Calculated properties

Q: What does GGA-PBEsol give for the band of the torsion of OH bonded to Si (2 modes per cell) at the reacting site after the step O-H* + MoCl5 → O-MoCl4* + HCl on low-cristobalite SiO$_{2}$(101) (single-silanol coverage: 4.9 nm⁻²) (cell covering 1.6 square nanometres) (remark: such values missed their lab check in r2SCAN+rVV10; the product may have lower forms; less sure, as it couples to atoms that were held)?
A: The intensity-weighted centroid of the harmonic frequencies is 523 cm⁻¹.